Within ωB97X-D3(BJ), the gas-phase silylation WOF4 + Si2H6 → WO(SiH3)F3 + SiH3F is found to have a transition-state entropy at 298 K and 1 bar (relative to the separated reactants, singlet path) of -150.5 J/(mol K) and a zero-point contribution to the transition-state enthalpy (relative to the separated reactants, singlet path) of 4.3 kJ/mol.
An As substitutional on Sc (As_Sc) in ordered Sc0.125Al0.875N in Cm, monoclinic (ordered alloy, chemical potentials referenced to the elemental phases) was studied in HSE06 (remark: a hybrid suits this metal reservoir poorly; not checked against measurements), where its energy of defect formation with the Fermi level at the gap centre equals 4.65 eV, its q minimizing the formation energy E_f(q) at EF = Eg/2 above the VBM equals 2 e, its formation energy (charge +2, Fermi level at VBM) equals -0.73 eV, its formation energy (charge 0, Fermi level at VBM) equals 6.33 eV and its formation energy (charge -2, Fermi level at VBM) equals 15.87 eV.
a self-trapped hole center in the peroxide configuration (q = +2) in amorphous In-Ga-Zn oxide (2:3:1 cation ratio) (on atoms within a few Å of an O site at the VBM, initially bonded to Zn (1.90 Å), Zn (1.92 Å) and In (2.07 Å), EF at the CBM, relative to the defect-free film) was studied in HISS (remark: a learned potential made the glass; not checked against measurements, and a related check on crystals missed; one site in one model), where its formation energy of the defect in the +2 charge state equals 4.27 eV.
the reaction C2H5* → C2H4* + H* on Al/Ir-terminated IrAl(110) was studied in harmonic transition-state theory on RPBE//rev-vdW-DF2, where its log10 of the forward rate constant in s⁻¹ at 200 °C equals 5.9, its log10 of the forward rate constant in s⁻¹ at 300 °C equals 7.0, its log10 of the forward rate constant in s⁻¹ at 400 °C equals 7.8 and its log10 of the backward rate constant in site⁻¹ s⁻¹ at 300 °C and unit coverages equals 2.0.
An O atom (bonded to 3 In; 2.53 Å from the defect) at interstitial H (charge +1; as a hydroxyl; nearest metals In at 2.6 Å, In at 2.6 Å, In at 2.7 Å, Ga at 2.8 Å and In at 3.0 Å) in amorphous In-Ga-Zn-O (In:Ga:Zn = 4:2:3) was studied in r2SCAN (remark: such values missed their lab check; a learned potential made the glass), where its ¹⁷O QCC (C_Q) equals 5.72 MHz and its electric-field-gradient (EFG) asymmetry η equals 0.30.
Within LAK on r²SCAN geometries, an O atom (bonded to 1 In, 1 Ga and 2 Zn at 1.90 to 2.15 Å) in a-InGaZnO4 obtained at a quenching rate of 270 K ps⁻¹ (quenched structure 6, no defects) (remark: such values missed their lab check; a learned potential made the glass) is found to have a ¹⁷O QCC (C_Q) of 3.92 MHz.
the gas-phase dissociative electron attachment e⁻ + SiCl3(OSiMe3) → SiCl3 + OSiMe3⁻ was studied in PBE0-D3(BJ)//ωB97X-D3(BJ) (remark: not checked against measurements), where its Eth (thermochemical, 0 K) equals 2.88 eV.
The reaction O-[C6H11]* + Ru(EtCp)2 → O-Ru(EtCp)* + [C6H11]EtCp (Ru(EtCp)2 = bis(ethylcyclopentadienyl)ruthenium) at a full inhibitor layer of 3-hexyne (bound by hexyne + H* → C6H11*; 3.0 per nm²), less one molecule per cell, on hydroxylated ZrO2(-111) in the monoclinic phase, with 4.5 bridging OH/nm² (surface cell area 1.33 nm²) was studied in ωB97M-V//r²SCAN+rVV10 (remark: not checked against measurements; from a constrained structure, not a true saddle; the reference layer relaxed to a lower form), where its apparent activation energy relative to the separated reactants equals 2.75 eV and its activation energy from the adsorbed state equals 3.72 eV.